First-principles data

r2SCAN gives orthorhombic Mg₃Ru (Pmmn) an elastic shear modulus of 35.4 GPa, a Young's modulus E of 92.6 GPa, a Poisson's coefficient ν of 0.31, a ρ of 4.20 g/cc, a bulk modulus B of 79.5 GPa and a universal anisotropy index (5G_V/GR + KV/KR − 6) of 1.1.
r2SCAN predicts that orthorhombic Hf₄Zn₃Al (Pmm2) has a CIE 1976 lightness of 72, a CIE 1976 a* coordinate of 2, a b* value of 5 and a C*ab of 5.